Q: What does r2SCAN+rVV10 give for Ba4PdAs (space group #10) (remark: metallic, and in good metals electrons carry most of the heat)?
A: The Pugh's ductility index (B/G) is 2.46, the speed of sound (longitudinal) is 2.28 km/s, the transverse speed of sound is 1.17 km/s, the mean acoustic wave velocity is 1.31 km/s, the Debye characteristic temperature is 107 K and the lower limit of lattice thermal conductivity is 0.19 W/(m·K).

Q: What does r2SCAN give for LaAu6In (space group Pmm2)?
A: The magnitude of e²qQ/h at the In site is 216 MHz and the highest NQR transition frequency for In is 35.6 MHz.

Task: estimate the r2SCAN result for YPdPt2Si2 (space group #164).
Answer: N(EF) with SOC 0.27 per eV per atom

Task: estimate the r2SCAN result for TlEuW2O8 (space group C2/c).
Answer: average Bader volume of Tl 25.8 Å³, average Bader volume of Eu 14.7 Å³, average Bader volume of W 9.2 Å³ and average Bader volume of O 13.2 Å³

Task: estimate the r2SCAN+rVV10 result for BaPt2Bi2 (space group P21/m).
Answer: formation enthalpy -0.7 eV/atom

Task: estimate the r2SCAN result for Y2IrGa6 (space group #12).
Answer: average Bader volume of Y 15.7 Å³, average Bader volume of Ir 24.1 Å³ and average Bader volume of Ga 18.3 Å³

Q: What does r2SCAN+rVV10 give for La8As3Se4 (space group #12)?
A: The average volume per atom is 30 A^3/atom.

Task: estimate the r2SCAN result for Pr3Au6Sn5 (space group #59).
Answer: Pr 5d partial density of states at the Fermi level per eV per Pr atom 0.63, Au 5d partial density of states at the Fermi level per eV per Au atom 0.083, Sn 5s partial density of states at the Fermi level per eV per Sn atom 0.054 and Sn 5p partial density of states at the Fermi level per eV per Sn atom 0.32

Q: What does r2SCAN give for La2Ru3Ge (space group #166)?
A: The interband contribution to ε2 at 3 eV is 19 and the interband contribution to ε2 at 5 eV is 9.7.

Q: What does r2SCAN give for La2TaIr4Si3 (space group #115)?
A: The avg. Bader charge (La) is 1.58 e, the avg. Bader charge (Ta) is 1.30 e, the avg. Bader charge (Ir) is -1.59 e and the avg. Bader charge (Si) is 0.64 e.

Task: estimate the r2SCAN+rVV10 shifted to the HSE06 gap result for C10H8N2S2 (space group #14).
Answer: static refractive index n(0) 1.96, ε∞ 3.85, RI at 589 nm 2.05, zero-frequency electronic birefringence Δn(0) 0.641, birefringence at 589 nm 0.763 and Vd 14

Task: estimate the HSE06 result for Pb2HfS4 (space group #55).
Answer: computed smallest direct gap 1.86 eV, computed SOC-corrected band gap 1.54 eV and computed direct gap Eg,dir with spin-orbit coupling included 1.54 eV

Task: estimate the r2SCAN result for EuIn2Sn (space group P4/mmm).
Answer: net magnetization 0.0 μ_B/atom

Task: estimate the r2SCAN+rVV10 result for Zr(SO4)2·4H2O (space group Fddd).
Answer: magnitude of e²qQ/h at the S site 2.68 MHz and highest NQR transition frequency for S 1.37 MHz

Task: estimate the r2SCAN result for TlCuScS3 (space group #11).
Answer: unscreened plasma frequency 1.90 eV, rms Fermi velocity ⟨v_F²⟩^(1/2) 2.71 ×10⁵ m/s, ρ0 × λ 38.1 ×10⁻¹⁶ Ω m², minimum unscreened plasma frequency 1.02 eV, largest principal value of ωp 2.72 eV and ρλ along the most favorable axis 18.6 ×10⁻¹⁶ Ω m²

Q: What does r2SCAN give for LaPdCuGa2 (space group #119)?
A: The D(EF) is 0.85 per eV per atom.